Simulation summary

AgF6Rb2Sc (R-3), neutral rubidium vacancy, 40-atom supercell by r²SCAN => net spin moment of the cell 1 μB, largest spin moment on one atom 0.192 μB